Task: estimate the DFT-r2SCAN result for Cu2 Li3 O6 Sb1 (space group C2/c).
Answer: magnetic moment 0.0 Bohr magnetons per atom